crystal	space group	system	functional	remark	result
orthorhombic MoW2NbSi8	Cmmm, no. 65	(010) surface plane, 4.0 Å film	PBE	-	work function φ 4.48 eV
tetragonal In4CuAg	I422, no. 97	(100) surface plane, 13.5 Å film	r²SCAN	-	calculated band gap 0.00 eV
Ga3As2Sb	Imm2	(100) surface, 8.2 Å film	PBEsol	-	conduction band minimum below the vacuum level 4.03 eV
HfTiN2Cl2	Pmm2	sheet, 2 layers	PBE+D3(BJ)	-	mean NN distance 2.204 Å; vertical height h between the lowest and highest atoms 13.36 Å; average layer spacing d_avg 7.945 Å
Cs2NiO2	I4/mmm	Pt substituting for Ni, 1 in 5	LDA	-	calculated largest eigenvalue gap in the neighborhood of the Fermi level 0.883 eV; calculated HOMO-LUMO gap 0.883 eV
hexagonal MoHfN2	P-6m2, no. 187	(11-20) surface plane, 7.4 Å film	LDA	doubtful: it includes the strain energy of another functional's geometry	specific surface energy 2.77 J m⁻²
NiPt	P-6m2	(11-20) surface, 9.4 Å film	PBEsol	-	work function φ 5.05 eV
InBi	P4/nmm	(100) surface, 4.9 Å film	PBE	-	calculated band gap 0.00 eV